Simulation summary

bare W(110), reaction [C4H9S]* + WF6 → F* + [C4H9S]WF5* at a full inhibitor layer of butanethiol (bound by BuSH → C4H9S* + ½ H2; 6.1 per nm²), 1.48 nm² cell, gas at 10 Pa; transition-state theory on rev-vdW-DF2//r2SCAN+rVV10 (remark: not checked against measurements; a higher saddle may lie on the way; an inhibitor lifts off the surface, over an unknown barrier; from a constrained structure, not a true saddle; includes a rearrangement of the surface; the adsorbed precursor is ionized, so this holds only at about one per cell; the top may be a constrained point on the way into the layer; with estimated vibrations); Arrhenius activation energy of the reaction from the adsorbed state (400 °C): 2.08 eV; log10 of the rate constant of the reaction from the adsorbed state in s⁻¹ (400 °C): -4.5; log10 of the forward rate per site in s⁻¹, ignoring the reverse reaction (400 °C): -11.2